First-principles data

interstitial hydrogen at the (11-22) twin boundary in TaN (WC structure type), one solute atom per 0.84 nm² / RPBE (remark: not checked against measurements) / E_seg at the most stable site, relative to a bulk TaN interstitial site (negative = bound): -1.44 eV